DFT results

Formula & Space group & Case & Method & Remark & Result \\
\hline
perovskite cell of 8 SrTiO$_{3}$ units with co-substitution of 1 Ti by Nb and 1 O by N & - & lowest-energy configuration found, zero stress, space group P1, pseudocubic axes with a ≤ b ≤ c & DFT (PBEsol) & not checked against measurements; omits the quantum motion that keeps real SrTiO3 non-polar; includes local shifts around the defects & mean Ti polar displacement along the a axis 0.039 Å; average Ti polar off-centering along b 0.054 Å; mean polar off-centring of titanium along the c axis 0.093 Å \\
ferroelectric orthorhombic HfO$_{2}$ & - & H interstitial defect, total magnetic moment 0 μB for q = +1 and 1 μB for q = 0 & DFT (r2SCAN) & one charge is never the lowest (negative U); from an extrapolated curve; such barriers missed their lab check, and real ones can be far lower & E$_{b}$,n (classical, CC diagram, q = +1 before capture) 0.19 eV; Marcus-theory energy barrier to electron capture, initial charge +1 0.22 eV; hole capture barrier E$_{b}$ (classical, CCD, initial charge state q = 0) 1.11 eV; E$_{b}$ (Marcus), hole capture, q = 0 1.67 eV \\
B at the Σ = 9 (221)[1$\bar{1}$0] symmetric tilt grain boundary in bcc Mo & - & interstitially segregated, 1.12 solute atoms per square nanometre & PBEsol + Landauer transport & the same calculation in r2SCAN missed its lab check on pure metals' clean boundaries; may not be converged & RA_doped − RA_clean 0.038 fΩ m²; AR 0.884 fΩ m²; ⟨R⟩, average electron reflection probability 52.3 %; G/A (Landauer) 0.5914 ×10¹⁵ S/m² \\
4H-SiC & #186 & Si self-interstitial, 4H polytype, charge -1, spin 1/2, about C1 symmetry, nucleus: Si with 2 C at 1.79 to 1.85 Å and 3 Si at 2.04 to 2.48 Å, part of the defect and with the most spin & hybrid DFT (HSE06) & this charge is never the stable one; the isotropic part lacks core polarization & smallest-magnitude principal value of the ²⁹Si hyperfine tensor -147 MHz; ²⁹Si A-tensor principal component of second-largest magnitude -147 MHz; ²⁹Si principal hyperfine coupling constant of largest magnitude -315 MHz \\
amorphous SiO2 with 4.1 OH per nm² & - & reaction [C4H9O3P]H* + MoCl5 → [C4H9O3P]MoCl4* + HCl at a full inhibitor layer of butylphosphonic acid (bound by BuPO3H2 + OH* → PC4H10O3* + H2O; 3.4 per nm²), less one molecule per cell,, 1.45 nm² cell, gas at 10 Pa & transition-state theory on r2SCAN+rVV10 & not checked against measurements; a chelated product may be lower; no saddle was found; one patch of a glass that a learned potential made; the products lie above the transition state; the slab has a lower form; with estimated vibrations & common logarithm of the net per-site reaction rate in s⁻¹ at 250 °C, competition from other reactions ignored 1.3; common logarithm of the net per-site reaction rate in s⁻¹ at 400 °C, competition from other reactions ignored 3.1; common logarithm of the net per-site reaction rate in s⁻¹ at 550 °C, competition from other reactions ignored 3.0 \\
initially bare amorphous Al$_{2}$O$_{3}$ surface after substitution of 2 Cl for each of 2.7 O atoms per nm² & - & reaction O(surface) + Cl2(g) → 2 Cl(surface) + 1/2 O2(g), surface unit cell of 1.11 nm² & RPBE//r2SCAN+rVV10 & not checked against measurements; a rebuilt layer, which a real surface needn't reach; one patch of a glass that a learned potential made & cumulative average reaction energy up to this coverage, starting from zero -0.50 eV \\
[AgI$_{3}$]²⁻ dianion in the aqueous phase & - & trigonal planar, singlet & ωB97M-V/SMD//B3LYP-D4 with 12 explicit outer waters & - & combined IAO charge of all outer-sphere H2O molecules -0.34 e \\
reaction Al(acac)Cl* → Al(acac)* + Cl* on Al-terminated RuAl(100) & - & acac: acetylacetonate & optB88-vdW//rev-vdW-DF2 & this method puts whole depositions too far uphill & Δ$_{r}$E for separately adsorbed species 0.52 eV \\
the reaction SiH2CH3* → SiHCH3* + H* on Co/Si-terminated CoSi(100) & - & - & harmonic transition-state theory on RPBE//rev-vdW-DF2 & - & log10 of the forward rate constant in s⁻¹ at 200 °C 12.6; log10 of the forward rate constant in s⁻¹ at 300 °C 12.7; log10 of the forward rate constant in s⁻¹ at 400 °C 12.8; log10 of the reverse rate coefficient in s⁻¹ per surface site at 300 °C, for unit coverages of the reacting species 12.1 \\
gas-phase dissociative ionization e⁻ + Mo(NtBu)Br2 → MoBr2⁺ + NtBu + 2 e⁻ & - & - & B2GP-PLYP-D3(BJ)//ωB97X-D3(BJ) & not checked against measurements & thermochemical onset at 0 K 13.63 eV \\
SiH$_{4}$* → SiH$_{3}$* + H* on Ru(0001) already carrying 7.9 × 10¹⁴ O adatoms/cm² & - & 1.02 nm² surface supercell & harmonic transition-state theory on rev-vdW-DF2 & this method missed its lab check on clean surfaces' barriers & log10 of the reverse rate coefficient in s⁻¹ per surface site at 300 °C, for unit coverages of the reacting species 12.5; log10 of the reactive sticking coefficient at 300 °C, neglecting site blocking by the layer 0.0 \\
C11b MoSi2(110) / 4 atomic planes of bcc Mo(110) / C11b MoSi2(110) junction & - & layers given from bottom to top, coincidence supercell of 4:10:4 surface cells, strain ≤ 0.9%, close-packed directions rotated by 4° then 4° from one crystal to the next & DFT (r2SCAN) & this method missed its lab check; an idealized interface & W$_{a}$(Mo/top MoSi$_{2}$) 4.30 J m⁻² \\
hydroxylated monoclinic ZrO2(-111), with 4.5 bridging OH per nm² & - & reaction HfCp2Cl2 → Hf(C5H5)2Cl* + Cl* (HfCp2Cl2 = dichlorobis(cyclopentadienyl)hafnium), 1.33 nm² cell & rev-vdW-DF2//r2SCAN+rVV10 & not checked against measurements & reaction energy to the adsorbed products relative to the separated reactants (annealed surface) -1.62 eV \\
unsupported ultrathin film of alpha-phase Ga$_{2}$O$_{3}$ (corundum, R$\bar{3}$c) consisting of 6 cation layers parallel to (0001) & - & orientation given in the axes of a 5.0 × 5.0 × 13.4 Å cell, both faces clean & r2SCAN+rVV10 & not checked against measurements & average Bader charge on the cations of cation plane 1, counting inwards from the surface (mean of the two sides) 1.91 e; average Bader charge on the cations of cation plane 2, counting inwards from the surface (mean of the two sides) 1.98 e; average Bader charge on the cations of cation plane 3, counting inwards from the surface (mean of the two sides) 1.97 e \\
gas-phase reaction HfCl4 + Si(OSiH3)3 → HfCl3 + SiCl(OSiH3)3 & - & second reactant: a molecular model of an E′ centre, which is a threefold Si with an unpaired electron; surface modeled: silica & PBE0-D3(BJ)//ωB97X-D3(BJ) & not checked against measurements; the saddle lies below the separated products; another of the model's groups binds in the highest saddle, which may lie too low; strong spin-orbit coupling is left out & activation enthalpy at 298 K relative to the separated reactants on the doublet surface -30.1 kJ mol⁻¹ \\
Al3Sc & Pm-3m & Ti on Sc's site at the coherent twin boundary on (111) & RPBE on r2SCAN geometries & not checked against measurements; the reference site may not be converged & segregation energy at the site closest to the fault plane (negative = bound) 0.037 eV; minimum segregation energy among sites near the fault, negative if attractive 0.030 eV \\